Calculated properties

transition-state theory on ωB97M-V//r2SCAN+rVV10 gives HfCl4 adsorbed on a full inhibitor layer of pivalic acid (bound by tBuCOOH + NH2* → C5H9O2* + NH3; 3.4 per nm²), less one molecule per cell, on non-crystalline Si3N4 with 4.3 surface NH2 and 4.3 surface NH per square nanometer (slab cell with a surface area of 1.16 nm²) (remark: not checked against measurements; one patch of a glass that a learned potential made; the slab has a lower form; with estimated vibrations) an activation energy of non-dissociative desorption at 250 °C (Arrhenius) of 1.71 eV, a log10(k_des/s⁻¹) for molecular desorption at 150 °C of -1.6, a log10(k_des/s⁻¹) for molecular desorption at 250 °C of 2.3 and a log10(k_des/s⁻¹) for molecular desorption at 350 °C of 5.0.
transition-state theory on r2SCAN+rVV10 gives MoO2Cl2 adsorbed on a full inhibitor layer of aniline (bound by aniline → C6H6N* + ½ H2; 2.0 per nm²), less one molecule per cell, on bare W(110) slab (slab cell with a surface area of 1.48 nm²) (remark: not checked against measurements; with estimated vibrations) an activation energy of non-dissociative desorption at 400 °C (Arrhenius) of 4.86 eV, a log10 of the pre-exponential factor for molecular desorption in s⁻¹ at 400 °C of 18.0, a log10(k_des/s⁻¹) for molecular desorption at 250 °C of -28.9, a log10(k_des/s⁻¹) for molecular desorption at 400 °C of -18.4 and a log10(k_des/s⁻¹) for molecular desorption at 550 °C of -11.8.
transition-state theory on r2SCAN+rVV10 gives MoO2Cl2 adsorbed on a full inhibitor layer of ethanol (bound by EtOH + OH* → C2H5O* + H2O; 5.4 per nm²), less one molecule per cell, on amorphous Al2O3 with 7.2 OH per nm² (1.11 nm² cell) (remark: not checked against measurements; one patch of a glass that a learned potential made; the slab has a lower form; with estimated vibrations) an activation energy of non-dissociative desorption at 400 °C (Arrhenius) of 0.94 eV, a log10 of the pre-exponential factor for molecular desorption in s⁻¹ at 400 °C of 18.4, a log10(k_des/s⁻¹) for molecular desorption at 250 °C of 9.3, a log10(k_des/s⁻¹) for molecular desorption at 400 °C of 11.3 and a log10(k_des/s⁻¹) for molecular desorption at 550 °C of 12.6.
transition-state theory on r2SCAN+rVV10 gives 3-hexyne adsorbed on bare Co(0001) slab (slab cell with a surface area of 0.84 nm²) an activation energy of non-dissociative desorption at 250 °C (Arrhenius) of 3.12 eV, a log10 of the pre-exponential factor for molecular desorption in s⁻¹ at 250 °C of 18.8, a log10(k_des/s⁻¹) for molecular desorption at 150 °C of -18.4, a log10(k_des/s⁻¹) for molecular desorption at 250 °C of -11.2, a log10(k_des/s⁻¹) for molecular desorption at 350 °C of -6.4 and a log10(k_des/s⁻¹) for molecular desorption at 450 °C of -3.0.
transition-state theory on optB88-vdW//r2SCAN+rVV10 gives HfCl4 adsorbed on a full inhibitor layer of acetic acid (bound by AcOH → C2H3O2* + ½ H2; 7.6 per nm²), less one molecule per cell, on bare Ru(0001) slab (slab cell with a surface area of 1.57 nm²) (remark: not checked against measurements; the inhibitors move aside, over an unknown barrier; with estimated vibrations) an activation energy of non-dissociative desorption at 250 °C (Arrhenius) of 1.02 eV, a log10(k_des/s⁻¹) for molecular desorption at 150 °C of 5.4, a log10(k_des/s⁻¹) for molecular desorption at 250 °C of 7.7 and a log10(k_des/s⁻¹) for molecular desorption at 350 °C of 9.3.
transition-state theory on r2SCAN+rVV10 predicts that diethyl disulfide adsorbed on a-HfO2 with a surface OH coverage of 6.7 per nm² (slab cell with a surface area of 1.19 nm²) (remark: not checked against measurements; one patch of a glass that a learned potential made) has an activation energy of non-dissociative desorption at 250 °C (Arrhenius) of 1.14 eV, a log10 of the pre-exponential factor for molecular desorption in s⁻¹ at 250 °C of 17.3, a log10(k_des/s⁻¹) for molecular desorption at 150 °C of 3.6, a log10(k_des/s⁻¹) for molecular desorption at 250 °C of 6.3, a log10(k_des/s⁻¹) for molecular desorption at 350 °C of 8.0 and a log10(k_des/s⁻¹) for molecular desorption at 450 °C of 9.3.
transition-state theory on r2SCAN+rVV10 predicts that Mo(C6H6)2 adsorbed on AlN(0001) with a mixed 3:1 NH2:NH3 termination, one group on every top Al atom (slab cell with a surface area of 1.00 nm²) (remark: not checked against measurements; a structure isn't fully relaxed; the polar slab has an unscreened field) has an activation energy of non-dissociative desorption at 250 °C (Arrhenius) of 0.51 eV, a log10 of the pre-exponential factor for molecular desorption in s⁻¹ at 250 °C of 16.1, a log10(k_des/s⁻¹) for molecular desorption at 150 °C of 10.0, a log10(k_des/s⁻¹) for molecular desorption at 250 °C of 11.2, a log10(k_des/s⁻¹) for molecular desorption at 350 °C of 12.0 and a log10(k_des/s⁻¹) for molecular desorption at 450 °C of 12.5.
transition-state theory on HSE06-D3(BJ)//r2SCAN+rVV10 predicts that RuO4 adsorbed on a full inhibitor layer of butanoic acid (bound by nPrCOOH + OH* → C4H7O2* + H2O; 0.7 per nm²) on methylated amorphous SiO2 (a model of SiOCH), with 2.8 Si-CH3 and 1.4 OH per nm² (1.45 nm² cell) (remark: not checked against measurements; one patch of a glass that a learned potential made; the slab may have a lower form; with estimated vibrations) has an activation energy of non-dissociative desorption at 250 °C (Arrhenius) of 0.36 eV, a log10(k_des/s⁻¹) for molecular desorption at 150 °C of 11.1, a log10(k_des/s⁻¹) for molecular desorption at 250 °C of 12.0 and a log10(k_des/s⁻¹) for molecular desorption at 350 °C of 12.5.
transition-state theory on optB88-vdW//r2SCAN+rVV10 predicts that trimethylaluminium adsorbed on Cu2O(100) surface bearing 5.6 bridging OH groups per nm², representing the native oxide of copper (slab cell with a surface area of 1.43 nm²) (remark: not checked against measurements) has an activation energy of non-dissociative desorption at 250 °C (Arrhenius) of 1.22 eV, a log10(k_des/s⁻¹) for molecular desorption at 150 °C of 3.4, a log10(k_des/s⁻¹) for molecular desorption at 250 °C of 6.2, a log10(k_des/s⁻¹) for molecular desorption at 350 °C of 8.1 and a log10(k_des/s⁻¹) for molecular desorption at 450 °C of 9.4.
transition-state theory on ωB97M-V//r2SCAN+rVV10 predicts that HfI4 adsorbed on hydroxylated monoclinic ZrO2(-111), with 4.5 bridging OH per nm² (1.33 nm² cell) (remark: not checked against measurements; includes a rearrangement of the surface) has an activation energy of non-dissociative desorption at 250 °C (Arrhenius) of 3.56 eV, a log10(k_des/s⁻¹) for molecular desorption at 150 °C of -24.6, a log10(k_des/s⁻¹) for molecular desorption at 250 °C of -16.5, a log10(k_des/s⁻¹) for molecular desorption at 350 °C of -11.0 and a log10(k_des/s⁻¹) for molecular desorption at 450 °C of -7.0.
transition-state theory on optB88-vdW//r2SCAN+rVV10 gives HfCl4 adsorbed on a full inhibitor layer of butyl(dimethylamino)dimethylsilane (bound by SiMe2(nBu)(NMe2) → SiC8H20N* + ½ H2; 1.3 per nm²) on bare Cu(111) slab (slab cell with a surface area of 1.48 nm²) (remark: not checked against measurements; it binds more strongly between the inhibitors; rates may be too high at low temperature; with estimated vibrations) an activation energy of non-dissociative desorption at 250 °C (Arrhenius) of 0.60 eV, a log10(k_des/s⁻¹) for molecular desorption at 150 °C of 9.3, a log10(k_des/s⁻¹) for molecular desorption at 250 °C of 10.7 and a log10(k_des/s⁻¹) for molecular desorption at 350 °C of 11.6.
transition-state theory on r2SCAN+rVV10 predicts that acetic acid adsorbed on clean C54-TiSi2(001) surface (slab cell with a surface area of 1.57 nm²) (remark: not checked against measurements; includes a rearrangement of the surface; the slab has a lower form) has an activation energy of non-dissociative desorption at 250 °C (Arrhenius) of 2.18 eV, a log10 of the pre-exponential factor for molecular desorption in s⁻¹ at 250 °C of 19.8, a log10(k_des/s⁻¹) for molecular desorption at 150 °C of -6.2, a log10(k_des/s⁻¹) for molecular desorption at 250 °C of -1.2, a log10(k_des/s⁻¹) for molecular desorption at 350 °C of 2.1 and a log10(k_des/s⁻¹) for molecular desorption at 450 °C of 4.5.
transition-state theory on rev-vdW-DF2//r2SCAN+rVV10 gives MoCl5 adsorbed on a full inhibitor layer of 2,2,6,6-tetramethyl-3,5-heptanedione (enol) (bound by Hthd → C11H19O2* + ½ H2; 1.3 per nm²) on bare Mo(110) slab (slab cell with a surface area of 1.54 nm²) (remark: not checked against measurements; its electronic state is in doubt; with estimated vibrations) an activation energy of non-dissociative desorption at 400 °C (Arrhenius) of 5.53 eV, a log10(k_des/s⁻¹) for molecular desorption at 250 °C of -35.2, a log10(k_des/s⁻¹) for molecular desorption at 400 °C of -23.3 and a log10(k_des/s⁻¹) for molecular desorption at 550 °C of -15.8.
transition-state theory on rev-vdW-DF2//r2SCAN+rVV10 gives tricarbonyl(trimethylenemethane)ruthenium adsorbed on a full inhibitor layer of acetylacetone (enol) (bound by Hacac + OH* → C5H7O2* + H2O; 3.1 per nm²), less one molecule per cell, on a-Ta2O5 with a surface OH coverage of 4.7 per nm² (slab cell with a surface area of 1.27 nm²) (remark: not checked against measurements; one patch of a glass that a learned potential made; the slab has a lower form; with estimated vibrations) an activation energy of non-dissociative desorption at 250 °C (Arrhenius) of 0.66 eV, a log10(k_des/s⁻¹) for molecular desorption at 150 °C of 9.6, a log10(k_des/s⁻¹) for molecular desorption at 250 °C of 11.2 and a log10(k_des/s⁻¹) for molecular desorption at 350 °C of 12.2.
transition-state theory on HSE06-D3(BJ)//r2SCAN+rVV10 predicts that MoO2Cl2 adsorbed on a full inhibitor layer of ethanol (bound by EtOH + OH* → C2H5O* + H2O; 3.4 per nm²) on amorphous WO3 with 4.1 OH per nm² (a model of tungsten's native oxide) (1.46 nm² cell) (remark: not checked against measurements; one patch of a glass that a learned potential made; with estimated vibrations) has an activation energy of non-dissociative desorption at 400 °C (Arrhenius) of 0.86 eV, a log10(k_des/s⁻¹) for molecular desorption at 250 °C of 8.8, a log10(k_des/s⁻¹) for molecular desorption at 400 °C of 10.7 and a log10(k_des/s⁻¹) for molecular desorption at 550 °C of 11.9.
transition-state theory on r2SCAN+rVV10 predicts that MoO2Cl2 adsorbed on a full inhibitor layer of acetic acid (bound by AcOH + OH* → C2H3O2* + H2O; 5.7 per nm²), less one molecule per cell, on wurtzite-type CoO(0001) surface with a bridging OH coverage of 5.7 nm⁻² (model of the native oxide of Co) (slab cell with a surface area of 1.40 nm²) (remark: not checked against measurements; with estimated vibrations) has an activation energy of non-dissociative desorption at 400 °C (Arrhenius) of 1.85 eV, a log10 of the pre-exponential factor for molecular desorption in s⁻¹ at 400 °C of 17.3, a log10(k_des/s⁻¹) for molecular desorption at 250 °C of -0.6, a log10(k_des/s⁻¹) for molecular desorption at 400 °C of 3.4 and a log10(k_des/s⁻¹) for molecular desorption at 550 °C of 5.9.
transition-state theory on optB88-vdW//r2SCAN+rVV10 gives MoO2Cl2 adsorbed on a full inhibitor layer of 3-hexyne (bound by hexyne → C6H9* + ½ H2; 3.0 per nm²) on bare Pt(111) (1.67 nm² cell) (remark: not checked against measurements; with estimated vibrations) an activation energy of non-dissociative desorption at 400 °C (Arrhenius) of 0.69 eV, a log10(k_des/s⁻¹) for molecular desorption at 250 °C of 9.8, a log10(k_des/s⁻¹) for molecular desorption at 400 °C of 11.3 and a log10(k_des/s⁻¹) for molecular desorption at 550 °C of 12.2.
transition-state theory on rev-vdW-DF2//r2SCAN+rVV10 predicts that TiCl4 adsorbed on a full inhibitor layer of acetic acid (bound by AcOH + OH* → C2H3O2* + H2O; 4.1 per nm²), less one molecule per cell, on a-TiO2 with a surface OH coverage of 4.1 per nm² (slab cell with a surface area of 1.46 nm²) (remark: not checked against measurements; one patch of a glass that a learned potential made; with estimated vibrations) has an activation energy of non-dissociative desorption at 250 °C (Arrhenius) of 0.65 eV, a log10(k_des/s⁻¹) for molecular desorption at 150 °C of 9.7, a log10(k_des/s⁻¹) for molecular desorption at 250 °C of 11.2 and a log10(k_des/s⁻¹) for molecular desorption at 350 °C of 12.2.
transition-state theory on rev-vdW-DF2//r2SCAN+rVV10 gives trimethylamine adsorbed on clean TiN (100) facet (slab cell with a surface area of 1.16 nm²) (remark: not checked against measurements) an activation energy of non-dissociative desorption at 250 °C (Arrhenius) of 0.85 eV, a log10(k_des/s⁻¹) for molecular desorption at 150 °C of 6.8, a log10(k_des/s⁻¹) for molecular desorption at 250 °C of 8.7, a log10(k_des/s⁻¹) for molecular desorption at 350 °C of 10.0 and a log10(k_des/s⁻¹) for molecular desorption at 450 °C of 10.9.